First-principles data

Calculations on In2Ge2O7 (Fd-3m) (-0.75% (111) biaxial strain) with r2SCAN yield a mh* (harmonic average over directions) of 1.874 m_0, an energy relative to the unstrained structure of 1.410 meV/atom and an average in-plane normal stress (+ tensile, − compressive) of -2.506 GPa.
With r²SCAN+D3(BJ), we obtain for SeO2Cl2 (Fdd2) (4 GPa) (remark: doubtful) a mh* (harmonic average over directions) of 2.633 m_0.